| Crystal | Symmetry | Case | Functional | Remark | Substitution energy [eV] |
|---|---|---|---|---|---|
| SrN6 | Fddd, No. 70 | Si on the N site (Si_N) (3-fold site), site fraction 1/36 | DFT (PBEsol) | - | 2.9 |
| K2NaAg3C6N6 | P-31m, No. 162 | B on the C site (B_C), site fraction 1/12 | hybrid DFT (HSE06) | - | 2.6 |
| Ti2InN | P6_3/mmc, No. 194 | Cd on the In site (Cd_In), site fraction 1/8 | hybrid DFT (HSE06) | - | 0.2 |
| K2TlGaF6 | R-3, No. 148 | H on the F site (H_F), site fraction 1/18 | SevenNet-l3i5 (machine-learned potential) | - | 4.3 |
| double perovskite Ba2YSbO6 | Fm-3m, No. 225 | Sn on the Sb site (Sn_Sb), site fraction 1/4 | rMS-RPBEl | doubtful: it includes the strain energy of another functional's geometry | 1.9 |
| barium metatitanate | C222_1, No. 20 | H on the O site (H_O) (site 5 of 5), site fraction 1/18 | r²SCAN+D3(BJ)-ATM | - | 4.6 |
| D03 Fe3Ga | Fm-3m, No. 225 | In on the Fe site (In_Fe) (next to 4 Fe and 4 Ga), site fraction 1/24 | optPBE-vdW | doubtful: it includes the strain energy of another functional's geometry | 1.5 |
| Ti4ZnGeC2 | P-6m2, No. 187 | N on the C site (N_C), site fraction 1/8 | hybrid DFT (HSE06) | - | -1.7 |
| NaP2SbS6 | P2_1, No. 4 | Ge on the P site (Ge_P) (site 1 of 2), site fraction 1/8 | DFT (r2SCAN) | - | 1.1 |
| Ti2NbAl9 | I4/mmm | Sc substituting for Ti, 1 in 8 | MACE-MPA-0 (machine-learned potential) | - | 0.3 |
| BaScSi | P4/nmm, No. 129 | Pb on the Si site (Pb_Si), site fraction 1/8 | mBEEF | doubtful: it includes the strain energy of another functional's geometry | -0.1 |
| B20 ruthenium monosilicide | - | Cr on the Ru site (Cr_Ru), site fraction 1/16 | r²SCAN+rVV10 | - | 0.8 |